Compound & Space group & System & Method & Remark & Result \\
\hline
Ta2Ni5 & Ibam & (110) surface, 11.0 Å film & r²SCAN & - & work function 4.53 eV \\
GaIn$_7$Se$_4$S$_4$ & P1, No. 1 & Br$_{\mathrm{Se}}$ center (site 1 of 4), 1 out of 8 & optB88-vdW & doubtful: the moment doesn't fit the electron count, so bands are partly filled on this k-mesh & net spin moment of the cell 0.556 μB; largest spin moment on one atom 0.084 μB \\